Computed values

tetragonal TiWO5 [I4mm] (at 20 GPa) was studied in HSEsol, where its theoretical smallest direct gap equals 2.357 eV.

tetragonal PbTiO3 [P4mm] (+2% biaxial strain in the (001) plane, other dimensions held) was studied in B3LYP, where its theoretical smallest direct gap equals 3.786 eV.